Calculated properties

gaseous SnMe2(OH) (name: hydroxodimethyltin) was studied in r2SCAN-D4//ωB97X-D3(BJ) (remark: not checked against measurements), where its vertical ionization energy equals 7.53 eV, its adiabatic ionization energy equals 6.70 eV, its vertical electron affinity equals 1.09 eV, its adiabatic electron affinity equals 1.77 eV and its anion vertical detachment energy equals 2.29 eV.
Within PBE0-D3(BJ)//ωB97X-D3(BJ), gaseous BFCl2 (name: dichlorofluoroborane) is found to have a vertical ionization energy of 11.85 eV and an adiabatic ionization energy of 11.54 eV.
gaseous GeH3Br (name: bromogermane) was studied in ωB97M-V//ωB97X-D3(BJ), where its vertical ionization energy equals 10.47 eV.
gaseous Sn(NMe2)2 (name: bis(dimethylamido)tin) was studied in r2SCAN-D4//ωB97X-D3(BJ) (remark: not checked against measurements), where its vertical ionization energy equals 7.04 eV, its adiabatic ionization energy equals 6.89 eV, its vertical electron affinity equals 0.16 eV, its adiabatic electron affinity equals 0.55 eV and its anion vertical detachment energy equals 0.80 eV.
gaseous ICl3 (name: iodine trichloride) was studied in r2SCAN-D4//ωB97X-D3(BJ) (remark: not checked against measurements), where its vertical ionization energy equals 9.87 eV, its adiabatic ionization energy (the cation is rearranged) equals 9.57 eV, its vertical electron affinity equals 2.48 eV, its adiabatic electron affinity equals 3.83 eV and its anion vertical detachment energy equals 4.31 eV.
gaseous VO(OiPr) (name: isopropoxooxovanadium) was studied in B2GP-PLYP-D3(BJ)//ωB97X-D3(BJ) (remark: not checked against measurements; spin-contaminated), where its vertical ionization energy equals 7.96 eV.
gaseous ZnMe(StBu) (name: (tert-butanethiolato)(methyl)zinc) was studied in ωB97M-V//ωB97X-D3(BJ) (remark: not checked against measurements), where its vertical ionization energy equals 8.45 eV, its adiabatic ionization energy equals 8.29 eV, its adiabatic electron affinity equals 0.00 eV and its anion vertical detachment energy equals 0.88 eV.
Within r2SCAN-D4//ωB97X-D3(BJ), gaseous TiEtCl2 (name: dichloro(ethyl)titanium) (remark: not checked against measurements) is found to have a vertical ionization energy of 7.55 eV, an adiabatic ionization energy of 7.38 eV, a vertical electron affinity of 0.76 eV, an adiabatic electron affinity (the anion is rearranged) of 1.27 eV and an anion vertical detachment energy (the anion is rearranged) of 1.74 eV.
Within B2GP-PLYP-D3(BJ)//ωB97X-D3(BJ), gaseous BCl3(NH3) (name: amminetrichloroboron) (remark: not checked against measurements) is found to have a vertical ionization energy of 10.41 eV and an adiabatic ionization energy of 10.00 eV.
Within ωB97M-V//ωB97X-D3(BJ), gaseous BCl3(PMe3) (name: trichloro(trimethylphosphine)boron) (remark: not checked against measurements) is found to have a vertical ionization energy of 9.69 eV and an adiabatic ionization energy (the cation is in loosely held pieces) of 8.79 eV.
Within PBE0-D3(BJ)//ωB97X-D3(BJ), gaseous Mg(EtCp) (name: (ethylcyclopentadienyl)magnesium) (remark: not checked against measurements) is found to have a vertical ionization energy of 6.68 eV, an adiabatic ionization energy of 6.44 eV, a vertical electron affinity of 0.68 eV, an adiabatic electron affinity of 0.96 eV and an anion vertical detachment energy of 1.24 eV.
gaseous CH2FCF3 (name: 1,1,1,2-tetrafluoroethane) was studied in CCSD(T)//ωB97X-D3(BJ), where its vertical ionization energy equals 13.70 eV and its adiabatic ionization energy equals 12.17 eV.